tetragonal BaPdCuSb2 in P4/nmm, No. 129 was studied in PBEsol, where its formation energy equals -0.7 eV per atom.
monoclinic La2AgAs2O in C2/m, No. 12 was studied in BEEF-vdW (remark: doubtful: it includes the strain energy of another functional's geometry), where its formation energy equals -1.7 eV per atom.